DFT results

crystal; space group; system; theory; Bader charge of Os in the lowest-energy configuration [e]; magnetic moment of Os in the lowest-energy state [Bohr magnetons]; ΔV_rel (ground state) [Å³]; shortest Os-N distance in the lowest-energy state [Å]; shortest Os-Ta distance in the lowest-energy state [Å]
TaN; P-62m, hexagonal; Os interstitial migration; r2SCAN meta-GGA; -1.36; 0; 23.2; 2.24; 2.25